We ran DFT-r2SCAN on Mn4Zn5Ga in P4/m and found that its density is 7.21 g/cm^3, its signed distance to the hull of all other phases (positive above) is 43 meV atom⁻¹, its cohesive energy per atom is 2.40 eV per atom and its density of states at the Fermi energy is 0.51 per eV per atom. When NiPd6Tl in P4/mmm is calculated with DFT-r2SCAN, the density is 12.18 g/cm^3, the signed distance to the hull of all other phases (positive above) is 56 meV atom⁻¹, the cohesive energy per atom is 4.00 eV per atom and the density of states at the Fermi energy is 0.91 per eV per atom. We ran DFT-r2SCAN on Y2AgGa in P21/m and found that its density is 6.05 g/cm^3, its cohesive energy per atom is 3.99 eV per atom and its density of states at the Fermi energy is 0.521 per eV per atom. When LaSbO4 in P21/c is calculated with r2SCAN+rVV10, the density is 6.19 g/cm^3 and the cohesive energy per atom is 5.70 eV per atom. When Fe2Al3 in I4/mmm is calculated with DFT-r2SCAN, the density is 5.15 g/cm^3, the cohesive energy per atom is 4.22 eV per atom and the density of states at the Fermi energy is 0.544 per eV per atom. We ran DFT-PBEsol on Hf6Nb2Mn11 in P-6m2 and found that its density is 11.50 g/cm^3, its signed distance to the hull of all other phases (positive above) is 14 meV atom⁻¹ and its density of states at the Fermi energy is 1.13 per eV per atom. When Ba3RhAs3 in C2/m is calculated with DFT-r2SCAN, the density is 6.03 g/cm^3, the signed distance to the hull of all other phases (positive above) is 169 meV atom⁻¹, the cohesive energy per atom is 3.92 eV per atom and the density of states at the Fermi energy is 0.30 per eV per atom. When La10CoPdBi10 in P-4 is calculated with DFT-r2SCAN, the density is 7.98 g/cm^3, the signed distance to the hull of all other phases (positive above) is 69 meV atom⁻¹, the cohesive energy per atom is 4.38 eV per atom and the density of states at the Fermi energy is 0.20 per eV per atom. We ran DFT-r2SCAN on Sc2Re in P-3 and found that its density is 7.49 g/cm^3, its signed distance to the hull of all other phases (positive above) is 58 meV atom⁻¹, its cohesive energy per atom is 5.33 eV per atom and its density of states at the Fermi energy is 0.77 per eV per atom. We ran DFT-r2SCAN on MoRh2Cu in P63/mmc and found that its density is 11.00 g/cm^3, its signed distance to the hull of all other phases (positive above) is 152 meV atom⁻¹, its cohesive energy per atom is 5.14 eV per atom and its density of states at the Fermi energy is 0.76 per eV per atom. When Sc5Pd2H6 in I4/mmm is calculated with DFT-r2SCAN, the density is 4.84 g/cm^3, the signed distance to the hull of all other phases (positive above) is 7 meV atom⁻¹, the cohesive energy per atom is 4.05 eV per atom and the density of states at the Fermi energy is 0.35 per eV per atom. We ran r2SCAN+rVV10 on Cs8Ga7TcO16(OH)4 in P1 and found that its density is 4.87 g/cm^3, its signed distance to the hull of all other phases (positive above) is 14 meV atom⁻¹ and its cohesive energy per atom is 4.39 eV per atom.